Computed values

Pd₃Fe₅Mn₂ in P2/m by TM (remark: doubtful) → magnetic moment per atom 0.94 μB/atom
Rh₈Fe₂ScZrMg₄ in I4/mmm by PET-OMat-S (machine-learned potential) → bulk modulus 145 GPa
Ge₆SnSi₃C₆ in Pm, biaxial ε∥ = +2%, (001) plane by HSE06 → mean atomic volume 14.5 A^3/atom
AsFBr2 in Cm, on the lattice of AsFCl2 by rev-vdW-DF2 (remark: doubtful) → electron effective mass 0.72 m_0